Computed values

Ir2MoRu4W (space group Amm2, No. 38), V_Mo⁰ defect, 32-atom host supercell by DFT (PBEsol) => density of states within about 0.4 eV of the Fermi energy 0.851 states/eV per atom
Al2C2Mo3Nb (space group P3m1, No. 156), V_C⁰ defect (next to 6 Mo), 32-atom host supercell by DFT-LDA => density of states within about 0.4 eV of the Fermi energy 0.466 states/eV per atom
In5RuY (space group P4/mmm, No. 123) by vdW-DF-C09 => density of states within about 0.4 eV of the Fermi energy 0.418 states/eV per atom
Co2GaHf2InIr2 (space group P-4m2, No. 115), Pb_In defect, 1 out of 4 by r²SCAN+rVV10 => density of states within about 0.4 eV of the Fermi energy 0.299 states/eV per atom, DOS spin polarization near E_F 71.82 %, net spin magnetic moment per cell 9.122 μB, largest on-site spin moment 1.387 μB
As2HfMn4 (space group P42/mnm, No. 136) by mBEEF => density of states within about 0.4 eV of the Fermi energy 0.666 states/eV per atom, DOS spin polarization near E_F -16.35 %, largest on-site spin moment 1.630 μB
CoGe3Ni4Y2 (space group P-4m2, No. 115), Al_Ge defect (5-fold site), 1 out of 9 by r2SCAN meta-GGA => density of states within about 0.4 eV of the Fermi energy 0.607 states/eV per atom, DOS spin polarization near E_F -16.49 %, net spin magnetic moment per cell 8.879 μB, largest on-site spin moment 1.979 μB
Ti3NbCo8 (space group Cm) by r²SCAN+SOC => density of states within about 0.4 eV of the Fermi energy 1.337 states/eV per atom
AgAl6Cu3 (space group P3m1, No. 156), Si_Al defect (site 2 of 6), 1 out of 18 by HSE06 hybrid DFT => density of states within about 0.4 eV of the Fermi energy 0.243 states/eV per atom
CsCu4S3 (space group P4/mmm, No. 123), Co_Cu defect, 1 out of 16 by SOGGA => density of states within about 0.4 eV of the Fermi energy 0.526 states/eV per atom, DOS spin polarization near E_F -6.32 %, net spin magnetic moment per cell 2.845 μB, largest on-site spin moment 1.918 μB
Al2CuNi (space group Cm, No. 8), Ni_Al⁰ defect (next to 9 Al and 3 Ni), 36-atom host supercell by DFT (PBEsol) => density of states within about 0.4 eV of the Fermi energy 0.560 states/eV per atom
Br2Cs2I4Nb (space group I4/mmm, No. 139) by DFT (PBEsol) => density of states within about 0.4 eV of the Fermi energy 0.749 states/eV per atom
manganese disulfide (MnS2) (space group Pm, No. 6), S_i⁰ defect, 24-atom host supercell by vdW-DF2 => density of states within about 0.4 eV of the Fermi energy 0.313 states/eV per atom, net spin magnetic moment per cell 0.009 μB, largest on-site spin moment 2.557 μB
Mg3Pd (space group P63cm, No. 185), Pd_Mg⁰ defect (site 4 of 4), 24-atom host supercell by DFT (PBEsol) => density of states within about 0.4 eV of the Fermi energy 0.425 states/eV per atom
BeCu2GeSe4 (space group I-42m, No. 121) by PBEsol+D3(BJ) => density of states within about 0.4 eV of the Fermi energy 0.197 states/eV per atom
Zr6Ni2Si5Ge (space group P1), middle pair by HSE12s => density of states within about 0.4 eV of the Fermi energy 0.369 states/eV per atom
GeNi3PtSi3 (space group R3, No. 146), V_Pt⁰ defect, 32-atom host supercell by vdW-DF-cx => density of states within about 0.4 eV of the Fermi energy 0.422 states/eV per atom
AgBa2Ir3Sn4 (space group C222, No. 21), Al_Sn defect (site 1 of 3), 1 out of 12 by OFR2 => density of states within about 0.4 eV of the Fermi energy 0.684 states/eV per atom
γ′-AlPt3, Pb_Al defect, 1 out of 8 by DFT (PBEsol) => density of states within about 0.4 eV of the Fermi energy 0.567 states/eV per atom
Co6Hf2Si6Zr (space group C2/m, No. 12), Zr_Hf⁰ defect, 30-atom host supercell by SG4 => density of states within about 0.4 eV of the Fermi energy 0.569 states/eV per atom
Ag2Li2P2Sr (space group R-3m, No. 166), Sn_P defect, 1 out of 8 by r²SCAN+SOC => density of states within about 0.4 eV of the Fermi energy 0.123 states/eV per atom
C7Hf2Zr5 (space group R-3m, No. 166), V_Hf⁰ defect, 42-atom host supercell by HSE06 hybrid DFT => density of states within about 0.4 eV of the Fermi energy 0.214 states/eV per atom
BCaPt3 (space group P-6m2, No. 187), N_B defect, 1 out of 6 by r2SCAN meta-GGA => density of states within about 0.4 eV of the Fermi energy 0.284 states/eV per atom
Sc8As4SbPSe2 (space group C2/m) by DFT-LDA => density of states within about 0.4 eV of the Fermi energy 0.320 states/eV per atom
FFeSe (space group P3m1, No. 156) by TM => density of states within about 0.4 eV of the Fermi energy 0.752 states/eV per atom, DOS spin polarization near E_F -18.43 %, largest on-site spin moment 2.859 μB
W7Mo5 (space group Cmmm), V substituting for W (site 2 of 3), 1 in 14 by BEEF-vdW => density of states within about 0.4 eV of the Fermi energy 0.552 states/eV per atom
Ti2AlN (space group P63/mmc) by r²SCAN+SOC => density of states within about 0.4 eV of the Fermi energy 0.426 states/eV per atom
CN3Nb2V2 (space group P3m1, No. 156) by HSE06 hybrid DFT => density of states within about 0.4 eV of the Fermi energy 0.281 states/eV per atom
Te6Zr5 (space group P-3m1, No. 164), S_Te defect (site 3 of 3), 1 out of 18 by r²SCAN+SOC => density of states within about 0.4 eV of the Fermi energy 0.548 states/eV per atom
AuBaGe (space group P63/mmc, No. 194) by r²SCAN+SOC => density of states within about 0.4 eV of the Fermi energy 0.705 states/eV per atom
W2C (space group P-31m), Au substituting for W, 1 in 18 by DFT (PBEsol) => density of states within about 0.4 eV of the Fermi energy 0.484 states/eV per atom
B4Mo2Zr (space group C2/m, No. 12), Ta_Mo defect, 1 out of 10 by r²SCAN+SOC => density of states within about 0.4 eV of the Fermi energy 0.327 states/eV per atom
Sr3Ca5 (space group Cmmm), Na substituting for Ca (site 2 of 3), 1 in 20 by r2SCAN meta-GGA => density of states within about 0.4 eV of the Fermi energy 1.117 states/eV per atom